Simulation summary

Within DFT (PBE), cubic CaVO3 (Pm-3m) (remark: doubtful) is found to have a magnetization M of 0.00 μB/atom. Al₃GdBC₂ (P6₃mc, no. 186) was studied in PBE+U, where its magnetization M equals 1.00 μB/atom.